Formula & Space group & Method & Bulk modulus [GPa] \\
\hline
TaIr & Cmcm & PET-OMat-S (machine-learned potential) & 256 \\